crystal & symmetry & system & method & remark & result \\
\hline
MoSi2 & I4/mmm & free-standing 0.59 nm thick (101) film, 6 atomic layers, both faces Si-terminated and cut 0.99 Å above the next Mo layer, with 7.4 N atoms/nm² adsorbed in an ordered layer on the top face & RPBE on rescaled r2SCAN geometries & not checked against measurements; partly reconstructed from the ideal cut & [E(slab + n N) − E(slab) − (n/2) E(N$_{2}$)]/n without ZPE -0.24 eV \\
periclase (MgO) & - & complex of a boron-for-magnesium substitution and a nitrogen-for-oxygen substitution, charge 0, Cs symmetry, local vibrational mode: the 2nd highest of 4 & r²SCAN & its lab check passed, but had no case like this & ν$_{harm}$ 938 1/cm; harmonic frequency ω with nitrogen-15 substituted for the defect's nitrogen-14 atom 937 1/cm; mode wavenumber in the harmonic approximation (defect B as B-10 rather than B-11) 972 1/cm \\
OH/H-terminated Si$_{0.5}$Ge$_{0.5}$(100) (OH on Si and H on Ge of each dimer, alternating sides along the row) & - & C atom (in C2H5Zn; bonded to 3 H and C) of reacted ZnEt2 (split into C2H5Zn (on Ge and O) and C2H5 (on Si)), coverage 0.82 per nm² & HSE06 ΔSCF on r2SCAN+rVV10 geometries & not checked against measurements; one random arrangement of the alloy; other products may be lower & shift in C 1s core-electron binding energy from that of C bonded to 3 H and C in gas-phase ZnEt2 -0.78 eV \\
In-Ga-Zn oxide (amorphous, 2:1:1 metal atomic ratio) & - & Zn atom (bonded to 4 O; 3.13 Å from the defect) at interstitial H (charge -1; as a hydroxyl; nearest metals Zn at 2.6 Å, Ga at 2.7 Å, In at 2.7 Å, In at 2.7 Å and Zn at 3.1 Å) & r²SCAN & such values missed their lab check; a learned potential made the glass; it may ionize in a larger cell; metals trap two of the electrons, and in HSE06 such forms are almost never as stable as charge +1; the sign means little, as η is near 1 & C_Q(⁶⁷Zn) 32.3 MHz; η$_{Q}$ 0.99 \\